| Compound | Case | Method | Remark | Result |
|---|---|---|---|---|
| the gas-phase reaction InMeF2 → InMeF + F | - | a collision-limit estimate on PBE0-D3(BJ) | not checked against measurements | upper bound on log10(k∞/s⁻¹) at 200 °C -32.3; upper bound on log10(k∞/s⁻¹) at 300 °C -23.7; upper bound on log10(k∞/s⁻¹) at 400 °C -17.6 |
| the reaction Si2H6* → SiH3SiH2* + H* on Ru/Si-terminated CsCl-type RuSi(110) precovered with 2.1 tmm per nm² | 0.97 nm² cell, tmm: trimethylenemethane | r2SCAN+rVV10//rev-vdW-DF2 | the same calculation in rev-vdW-DF2 missed its lab check on clean surfaces' barriers; an adsorbate has partly split; it may split as it lands | E_TS − E_IS, with the adsorbed reactant as initial state 0.59 eV |